| crystal | space group | system | functional | remark | result |
|---|---|---|---|---|---|
| molybdenum disilicide | No. 139 | Ni incorporated on the Mo sublattice | r2SCAN | not checked against measurements | E_f − E_f,min for Ni sites, Mo-rich limit bounded by zero native defect formation energy 4.34 eV; E_f − E_f,min for Ni sites, Si-rich limit bounded by zero native defect formation energy 0.00 eV; formation energy relative to the most stable Ni site, at the midpoint of the chemical potential range 0.00 eV |
| silicon-I | - | complex of a Si vacancy and a Si vacancy, total magnetic moment 1 μB for q = -1 and 0 μB for q = -2 | HISS | the spin is unsure; may be a broken-symmetry spin state; the carrier changes its orbital on the way; such barriers missed their lab check, and real ones can be far lower | electron capture barrier E_b (classical, CCD, initial charge state q = -1) 0.00 eV; Marcus barrier for conduction-band electron capture by the -1 charge state 0.00 eV; Marcus barrier for valence-band hole capture by the -2 charge state 1.04 eV |